Computed values

Q: What does DFT (PBEsol) give for the band of the bend of OH bonded to Zn (one mode per cell) at the reacting site before the step Zn-O-H* + HfCl4 → Zn-O-HfCl3* + HCl (earlier: ZnMe2 binds at O-H and loses Me as CH4, then H2O replaces the grafted group's Me with OH, releasing CH4) on (101) surface of α-cristobalite SiO$_{2}$ with 4.9 Q³ silanols/nm² (1.6 nm² per periodic cell) (remark: not checked against measurements; rough, from few k-points)?
A: The infrared intensity (per cell, summed over both in-plane directions) is 48 km/mol.